DFT results

compound, space group, theory, valence spin splitting [meV], valence spin splitting coefficient α [eV Å], conduction spin splitting [meV], conduction spin splitting coefficient α [eV Å]
Zn2(TeO3)Br2, Pccn, r2SCAN + SOC, 0.00, 0.00, 0.00, 0.00